DFT results

Ti5Hf7Sb4As2 (Amm2); DFT (r2SCAN); mass density: 10.08 g cm⁻³; signed distance to the hull of all other phases (positive above): 16 meV/atom; energy of cohesion: 5.35 eV atom⁻¹; density of states at the Fermi level: 0.71 per eV per atom
AcRa2SbO6 (Fm-3m); DFT (r2SCAN); enthalpy of formation: -2.76 eV atom⁻¹